{"compound": "orthorhombic K2PtP2", "space_group": "#63", "system": "gap: HSE06, wavelength: 589, thickness: 500", "method": "r2SCAN+rVV10 with independent particles and HSE06's gap", "electronic contribution to the relative permittivity at the independent-particle level": 8.53}
{"compound": "Cs2LaIO6", "space_group": "Fm-3m", "system": "gap: HSE06, wavelength: 589, thickness: 500", "method": "r2SCAN+rVV10 with independent particles and HSE06's gap", "electronic contribution to the relative permittivity at the independent-particle level": 3.75}
{"compound": "rhombohedral Tl2HgZnF6", "space_group": "#148", "system": "gap: HSE06, wavelength: 589, thickness: 500", "method": "r2SCAN with independent particles and HSE06's gap", "electronic contribution to the relative permittivity at the independent-particle level": 3.33}
{"compound": "tetragonal Li2CoSiO4", "space_group": "#121", "system": "gap: HSE06, wavelength: 589, thickness: 500", "method": "r2SCAN+U with independent particles and HSE06's gap", "electronic contribution to the relative permittivity at the independent-particle level": 2.88}
{"compound": "rhombohedral Ba3(AsO4)2", "space_group": "#166", "system": "gap: HSE06, wavelength: 589, thickness: 500", "method": "r2SCAN with independent particles and HSE06's gap", "electronic contribution to the relative permittivity at the independent-particle level": 3.22}
{"compound": "monoclinic BiSb3O8", "space_group": "#5", "system": "gap: HSE06, wavelength: 589, thickness: 500", "method": "r2SCAN+rVV10 with independent particles and HSE06's gap", "electronic contribution to the relative permittivity at the independent-particle level": 4.69}
{"compound": "cubic Cs2LiIr(CN)6", "space_group": "#225", "system": "gap: HSE06, wavelength: 589, thickness: 500", "method": "r2SCAN+rVV10 with independent particles and HSE06's gap", "electronic contribution to the relative permittivity at the independent-particle level": 2.92}
{"compound": "RbCd(CO3)F", "space_group": "P-6c2", "system": "gap: HSE06, wavelength: 589, thickness: 500", "method": "r2SCAN with independent particles and HSE06's gap", "electronic contribution to the relative permittivity at the independent-particle level": 2.54}
{"compound": "Ti2SiO5", "space_group": "I41/amd", "system": "gap: HSE06, wavelength: 589, thickness: 500", "method": "r2SCAN with independent particles and HSE06's gap", "electronic contribution to the relative permittivity at the independent-particle level": 4.88}
{"compound": "orthorhombic BaAg2SiSe4", "space_group": "#23", "system": "gap: HSE06, wavelength: 589, thickness: 500", "method": "r2SCAN+rVV10 with independent particles and HSE06's gap", "electronic contribution to the relative permittivity at the independent-particle level": 6.55}
{"compound": "tetragonal CdAs", "space_group": "#136", "system": "gap: HSE06, wavelength: 589, thickness: 500", "method": "r2SCAN+rVV10 with independent particles and HSE06's gap", "electronic contribution to the relative permittivity at the independent-particle level": 14.28}
{"compound": "monoclinic Ca5SnBr6", "space_group": "#12", "system": "gap: HSE06, wavelength: 589, thickness: 500", "method": "r2SCAN+rVV10 with independent particles and HSE06's gap", "electronic contribution to the relative permittivity at the independent-particle level": 4.71}